When ZnSnO2 (space group P4mm) is calculated with DFT-LDA, the average electron effective mass is 0.46 mₑ.
When ordered Ba1.5Sr0.5ZrO4 (space group Amm2) (+1.5% uniaxial strain along [001]) is calculated with mBJ (remark: doubtful), the average electron effective mass is 0.64 mₑ.
When CdSnSe2 (space group R3m) is calculated with PBE+SOC, the average electron effective mass is 0.15 mₑ.
When ScGe2SbTe5 (space group P3m1) (+0.75% biaxial strain in the (0001) plane) is calculated with rev-vdW-DF2, the average electron effective mass is 0.27 mₑ.
We ran mBJ on HfGe2SiO8 (space group Pmmm) (at 7.5 GPa) and found that its average electron effective mass is 0.47 mₑ.
When Hf3Si3N8 (space group P-6) is calculated with GLLB-SC, the average electron effective mass is 0.45 mₑ.
We ran PBE+D3(BJ) on zincblende CdTe and found that its average electron effective mass is 0.06 mₑ. Measurements on it find an electron mass of 0.11 m_e (298 K).
We ran revTPSS on NbK3O8 (space group I-42m) and found that its average electron effective mass is 2.71 mₑ.
When Sr2MnO4 (space group I4/mmm) (+1% uniaxial strain along [110]) is calculated with r2SCAN meta-GGA (remark: doubtful), the average electron effective mass is 0.38 mₑ.
When BaPbHf2O6 (space group P4/mmm) is calculated with DFT (PBEsol), the average electron effective mass is 0.65 mₑ.
When CdTiO2Cl2 (space group Pmm2) is calculated with vdW-DF-cx, the average electron effective mass is 0.99 mₑ.
When defect chalcopyrite Ga2ZnSe4 is calculated with DFT-LDA, the average electron effective mass is 0.12 mₑ.
When SnBi2CaO6 (space group R-3) (+0.75% biaxial strain in the (0001) plane) is calculated with AM05, the average electron effective mass is 0.59 mₑ.
When Al2InSb3 (space group P3m1) is calculated with DFT (PBEsol), the average electron effective mass is 0.05 mₑ.
We ran TPSS on AlScO3 (space group C2/c) and found that its average electron effective mass is 2.20 mₑ.
When In2O3 (space group Pbcn) is calculated with DFT (PBE), the average electron effective mass is 0.12 mₑ. In experiments on In2O3 (cubic, Ia-3), the electron mass is 0.3 m_e.